Computed values

With PET-OMat-S (machine-learned potential), we obtain for Ca₂MnN₃ in P1̄ a polycrystalline shear modulus in the Voigt-Reuss-Hill approximation of 49.18 GPa, an aggregate Young's modulus Y (VRH) of 126.5 GPa, a Poisson's ratio (Hill) of 0.286, a polycrystalline longitudinal sound velocity of 6.733 km/s, an isotropic aggregate V_S of 3.684 km/s and an elastic Debye temperature θ_D of 513.3 K.

With MACE-MPA-0 (machine-learned potential), we obtain for ordered Cu₂GeTe₁.₅Se₁.₅ in P1 a polycrystalline shear modulus in the Voigt-Reuss-Hill approximation of 17.12 GPa, an aggregate Young's modulus Y (VRH) of 45.70 GPa, an ω_max(Γ) of the simulation cell of 227.4 1/cm, an excess enthalpy over a mechanical mixture of Cmc21 Cu₂GeSe₃ and Cmc21 Cu₂GeTe₃ of -1.080 meV per atom, a Poisson's ratio (Hill) of 0.335 and a polycrystalline longitudinal sound velocity of 3.495 km/s.

Calculations on Cs₂CaZn₂SeS₃ in Cm with PET-OMAD-S+D3(BJ) (machine-learned potential) yield a polycrystalline shear modulus in the Voigt-Reuss-Hill approximation of 22.00 GPa, an aggregate Young's modulus Y (VRH) of 54.55 GPa, an ω_max(Γ) of the simulation cell of 328.4 1/cm, an excess enthalpy over a mechanical mixture of C2/m Cs₂CaZn₂S₄ and C2/m Cs₂CaZn₂Se₄ of 1.087 meV per atom, a Poisson's ratio (Hill) of 0.240 and a polycrystalline longitudinal sound velocity of 3.767 km/s.

Calculations on Hf2FeCu in Fm-3m with PET-OMat-S (machine-learned potential) yield a polycrystalline shear modulus in the Voigt-Reuss-Hill approximation of 44.20 GPa, an aggregate Young's modulus Y (VRH) of 120.3 GPa, an elastic stiffness c11 of 192.6 GPa, an elastic stiffness c12 of 119.3 GPa, an elastic stiffness c44 of 50.12 GPa and a Poisson's ratio (Hill) of 0.360.

Calculations on Ag₂ZnSiTe₄ in I4̄ with PET-OMat-S (machine-learned potential) yield a polycrystalline shear modulus in the Voigt-Reuss-Hill approximation of 15.83 GPa, an aggregate Young's modulus Y (VRH) of 42.10 GPa, an elastic stiffness c11 of 56.60 GPa, an elastic stiffness c12 of 35.14 GPa, an elastic stiffness c13 of 34.60 GPa and an elastic stiffness c33 of 50.28 GPa.

With GGA-PBEsol, we obtain for Rb2PdBrCl2I in Amm2 a polycrystalline shear modulus in the Voigt-Reuss-Hill approximation of 6.75 GPa, an aggregate Young's modulus Y (VRH) of 16.88 GPa, an ω_max(Γ) of the simulation cell of 325.5 1/cm, an excess enthalpy over a mechanical mixture of Amm2 Rb₂PdCl₃I and Amm2 Rb₂PdBr₃I of -0.526 meV per atom, a Poisson's ratio (Hill) of 0.250 and a polycrystalline longitudinal sound velocity of 2.304 km/s.

Calculations on CaBiO₂I in Cmcm with SevenNet-l3i5 (machine-learned potential) yield a polycrystalline shear modulus in the Voigt-Reuss-Hill approximation of 16.77 GPa, an aggregate Young's modulus Y (VRH) of 43.75 GPa, a Poisson's ratio (Hill) of 0.305, a polycrystalline longitudinal sound velocity of 3.136 km/s, an isotropic aggregate V_S of 1.662 km/s and an elastic Debye temperature θ_D of 196.4 K.

Calculations on InAl4GaTe3Se3 in Cm with PET-OMAD-S+D3(BJ) (machine-learned potential) yield a polycrystalline shear modulus in the Voigt-Reuss-Hill approximation of 17.05 GPa, an aggregate Young's modulus Y (VRH) of 42.80 GPa, an ω_max(Γ) of the simulation cell of 428.0 1/cm, an excess enthalpy over a mechanical mixture of Cm InGa₅Te₃Se₃ and Cm InAl₅Te₃Se₃ of -0.104 meV per atom and a Poisson's ratio (Hill) of 0.255.

Calculations on ordered Mg₀.₂₅Zn₀.₇₅S₀.₂₅Te₀.₇₅ in Pm with MACE-MPA-0 (machine-learned potential) yield a polycrystalline shear modulus in the Voigt-Reuss-Hill approximation of 18.79 GPa, an aggregate Young's modulus Y (VRH) of 49.32 GPa, a Poisson's ratio (Hill) of 0.312, a polycrystalline longitudinal sound velocity of 3.846 km/s, an isotropic aggregate V_S of 2.010 km/s and an elastic Debye temperature θ_D of 219.5 K.

With SevenNet-l3i5 (machine-learned potential), we obtain for Mg6CoNiAu4 in I4/mmm a polycrystalline shear modulus in the Voigt-Reuss-Hill approximation of 15.76 GPa, an aggregate Young's modulus Y (VRH) of 44.49 GPa, an ω_max(Γ) of the simulation cell of 297.0 1/cm, a Poisson's ratio (Hill) of 0.412, a polycrystalline longitudinal sound velocity of 3.487 km/s and an isotropic aggregate V_S of 1.351 km/s.

With PET-MAD-S 1.6 (machine-learned potential), we obtain for TiTa₂Si₆ in C222 a polycrystalline shear modulus in the Voigt-Reuss-Hill approximation of 133.5 GPa, an aggregate Young's modulus Y (VRH) of 310.9 GPa, an ω_max(Γ) of the simulation cell of 385.3 1/cm, a Poisson's ratio (Hill) of 0.165, a polycrystalline longitudinal sound velocity of 6.630 km/s and an isotropic aggregate V_S of 4.200 km/s.

With GGA-PBEsol, we obtain for SrSb₂O₆ in C2/m a polycrystalline shear modulus in the Voigt-Reuss-Hill approximation of 44.87 GPa, an aggregate Young's modulus Y (VRH) of 114.9 GPa, a Poisson's ratio (Hill) of 0.281, a polycrystalline longitudinal sound velocity of 5.311 km/s, an isotropic aggregate V_S of 2.933 km/s and an elastic Debye temperature θ_D of 393.6 K.

Calculations on MgBeSi2As2P2 in C2 with GGA-PBEsol yield a polycrystalline shear modulus in the Voigt-Reuss-Hill approximation of 41.71 GPa, an aggregate Young's modulus Y (VRH) of 106.3 GPa, an ω_max(Γ) of the simulation cell of 501.0 1/cm, an excess enthalpy over a mechanical mixture of I4̄ MgBeSi₂As₄ and I4̄ MgBeSi₂P₄ of 5.148 meV per atom, a Poisson's ratio (Hill) of 0.274 and a polycrystalline longitudinal sound velocity of 6.516 km/s.

Calculations on Nb₂CN in Imm2 with SevenNet-0 (machine-learned potential) yield a polycrystalline shear modulus in the Voigt-Reuss-Hill approximation of 134.2 GPa, an aggregate Young's modulus Y (VRH) of 346.9 GPa, an excess enthalpy over a mechanical mixture of P6̄m2 NbN and P6̄m2 NbC of 23.38 meV per atom, a Poisson's ratio (Hill) of 0.292, a polycrystalline longitudinal sound velocity of 7.736 km/s and an isotropic aggregate V_S of 4.194 km/s.

Calculations on Y₂FeCo₃ in P6₃/mmc with SevenNet-l3i5 (machine-learned potential) yield a polycrystalline shear modulus in the Voigt-Reuss-Hill approximation of 21.10 GPa, an aggregate Young's modulus Y (VRH) of 58.29 GPa, an elastic stiffness c11 of 121.3 GPa, an elastic stiffness c12 of 69.42 GPa, an elastic stiffness c13 of 59.62 GPa and an elastic stiffness c33 of 116.3 GPa.

With PET-OMAD-S (machine-learned potential), we obtain for Au₂SnBi in Pmmn a polycrystalline shear modulus in the Voigt-Reuss-Hill approximation of 20.82 GPa, an aggregate Young's modulus Y (VRH) of 57.76 GPa, a Poisson's ratio (Hill) of 0.387, a polycrystalline longitudinal sound velocity of 2.991 km/s, an isotropic aggregate V_S of 1.284 km/s and an elastic Debye temperature θ_D of 150.3 K.

Calculations on Ag₂SnTe₃ in Cc with GGA-PBEsol yield a polycrystalline shear modulus in the Voigt-Reuss-Hill approximation of 12.94 GPa, an aggregate Young's modulus Y (VRH) of 35.32 GPa and a Poisson's ratio (Hill) of 0.365.

Calculations on LaYBi in I4/mmm with SevenNet-0 (machine-learned potential) yield a polycrystalline shear modulus in the Voigt-Reuss-Hill approximation of 19.34 GPa, an aggregate Young's modulus Y (VRH) of 51.73 GPa, an elastic stiffness c11 of 67.80 GPa, an elastic stiffness c12 of 46.28 GPa, an elastic stiffness c13 of 40.06 GPa and an elastic stiffness c33 of 91.02 GPa.

With PET-OMat-S (machine-learned potential), we obtain for Co2PtNi in I4/mmm a polycrystalline shear modulus in the Voigt-Reuss-Hill approximation of 94.45 GPa, an aggregate Young's modulus Y (VRH) of 238.1 GPa, an elastic stiffness c11 of 250.7 GPa, an elastic stiffness c12 of 148.3 GPa, an elastic stiffness c13 of 112.7 GPa and an elastic stiffness c33 of 245.4 GPa.

With PET-OMat-S (machine-learned potential), we obtain for Ti2FeCoSb2 in R3m a polycrystalline shear modulus in the Voigt-Reuss-Hill approximation of 55.68 GPa, an aggregate Young's modulus Y (VRH) of 145.4 GPa, an elastic stiffness c11 of 195.7 GPa, an elastic stiffness c12 of 84.66 GPa, an elastic stiffness c13 of 94.41 GPa and an elastic stiffness c33 of 186.6 GPa.

With PET-OMat-S (machine-learned potential), we obtain for Rh3Ga in Pm-3m a polycrystalline shear modulus in the Voigt-Reuss-Hill approximation of 61.33 GPa, an aggregate Young's modulus Y (VRH) of 167.5 GPa, an elastic stiffness c11 of 242.5 GPa, an elastic stiffness c12 of 190.7 GPa, an elastic stiffness c44 of 107.8 GPa and a Poisson's ratio (Hill) of 0.366.

With PET-MAD-S 1.6 (machine-learned potential), we obtain for La5YP2S4 in P1 a polycrystalline shear modulus in the Voigt-Reuss-Hill approximation of 44.58 GPa, an aggregate Young's modulus Y (VRH) of 112.0 GPa, an ω_max(Γ) of the simulation cell of 274.9 1/cm, an excess enthalpy over a mechanical mixture of C2/m Y₃PS₂ and C2/m La₃PS₂ of 12.84 meV per atom, a Poisson's ratio (Hill) of 0.256 and a polycrystalline longitudinal sound velocity of 5.068 km/s.

Calculations on TiNb₂TaCo₄Si₄ in Pmm2 with PET-OMat-S (machine-learned potential) yield a polycrystalline shear modulus in the Voigt-Reuss-Hill approximation of 63.50 GPa, an aggregate Young's modulus Y (VRH) of 170.3 GPa, an ω_max(Γ) of the simulation cell of 409.1 1/cm, a Poisson's ratio (Hill) of 0.341, a polycrystalline longitudinal sound velocity of 5.817 km/s and an isotropic aggregate V_S of 2.856 km/s.

With EAM (force field), we obtain for CoAl₃ in P4₂/mnm a polycrystalline shear modulus in the Voigt-Reuss-Hill approximation of 74.37 GPa, an aggregate Young's modulus Y (VRH) of 193.5 GPa, an elastic stiffness c11 of 261.4 GPa, an elastic stiffness c12 of 119.5 GPa, an elastic stiffness c13 of 118.8 GPa and an elastic stiffness c33 of 223.1 GPa.